orthorhombic Tb3InS(103) slab (space group Pnma, orthorhombic)
functional: r2SCAN
remark: on (103), next to Tb
barrier to splitting adsorbed NH3 in r2SCAN: 0.68 eV
energy of NH3's fragments side by side in r2SCAN: -3.37 eV
transition-state energy for splitting NH3 in r2SCAN: -0.484 eV

hexagonal ThHg3(10-10) slab (space group P63/mmc, hexagonal)
functional: r2SCAN
remark: on (10−10), N next to Th, H to Hg and Th
barrier to splitting adsorbed NH3 in r2SCAN: 1.26 eV
barrier to splitting gaseous NH3 in r2SCAN: 0.41 eV
energy of NH3's fragments side by side in r2SCAN: -0.26 eV
transition-state energy for splitting NH3 in r2SCAN: 0.412 eV

orthorhombic Li2CaAg(101) slab (space group Pnna, orthorhombic)
functional: r2SCAN
remark: on (101), N next to Ca and Li, H to Ag and Ca
barrier to splitting adsorbed NH3 in r2SCAN: 1.04 eV
barrier to splitting gaseous NH3 in r2SCAN: 0.20 eV
transition-state energy for splitting NH3 in r2SCAN: 0.204 eV

hexagonal Sr3FeN3(10-11) slab (space group P63/m, hexagonal)
functional: r2SCAN
remark: on (10−11), N next to Sr, H to N and Sr
barrier to splitting adsorbed NH3 in r2SCAN: 0.03 eV
transition-state energy for splitting NH3 in r2SCAN: -0.71 eV

orthorhombic ErCoC2(100) slab (space group Amm2, orthorhombic)
functional: r2SCAN
remark: on (100), nearest to Co and Er
barrier to splitting adsorbed NH3 in r2SCAN: 0.57 eV
energy of NH3's fragments side by side in r2SCAN: -1.72 eV
transition-state energy for splitting NH3 in r2SCAN: -0.534 eV

tetragonal Sc5SbTe4(001) slab (space group I4/m, tetragonal)
functional: r2SCAN
remark: on (001), N next to Sc, H to Sb and Sc
barrier to splitting adsorbed NH3 in r2SCAN: 1.67 eV
barrier to splitting gaseous NH3 in r2SCAN: 0.63 eV
transition-state energy for splitting NH3 in r2SCAN: 0.631 eV

SrCa2Ag (space group Cmcm), (010) surface
functional: r2SCAN
remark: on (010), N next to Ca, H to Ag and Ca
barrier to splitting adsorbed NH3 in r2SCAN: 0.88 eV
barrier to splitting gaseous NH3 in r2SCAN: 0.14 eV
transition-state energy for splitting NH3 in r2SCAN: 0.14 eV

rhombohedral Ti8C4O3(01-12) slab (space group R-3m, rhombohedral)
functional: r2SCAN
remark: on the Ti4C2O side of (01−12), next to Ti
barrier to splitting adsorbed NH3 in r2SCAN: 0.65 eV
transition-state energy for splitting NH3 in r2SCAN: -0.141 eV
energy of NH3's fragments side by side in r2SCAN: -2.09 eV

monoclinic Mg17AgAl11(110) slab (space group Cm, monoclinic)
functional: r2SCAN
remark: on the Mg2AgAl side of (110), next to Mg
barrier to splitting adsorbed NH3 in r2SCAN: 1.31 eV
barrier to splitting gaseous NH3 in r2SCAN: 0.41 eV
energy of NH3's fragments side by side in r2SCAN: -1.46 eV
transition-state energy for splitting NH3 in r2SCAN: 0.406 eV

orthorhombic DyCoSi2(131) slab (space group Cmcm, orthorhombic)
functional: r2SCAN
remark: on (131), nearest to Co and Dy
barrier to splitting adsorbed NH3 in r2SCAN: 1.08 eV
energy of NH3's fragments side by side in r2SCAN: -0.96 eV
transition-state energy for splitting NH3 in r2SCAN: -0.039 eV

tetragonal Nd4GeS3(100) slab (space group I4/mmm, tetragonal)
functional: r2SCAN
remark: on (100), N next to Nd, H to Ge and Nd
barrier to splitting adsorbed NH3 in r2SCAN: 1.17 eV
barrier to splitting gaseous NH3 in r2SCAN: 0.37 eV
energy of NH3's fragments side by side in r2SCAN: -0.14 eV
transition-state energy for splitting NH3 in r2SCAN: 0.374 eV

cubic Ca3InO(100) slab (space group Pm-3m, cubic)
functional: r2SCAN
remark: on the Ca2O side of (100), N next to Ca, H to Ca and O
barrier to splitting adsorbed NH3 in r2SCAN: 0.60 eV
transition-state energy for splitting NH3 in r2SCAN: -0.018 eV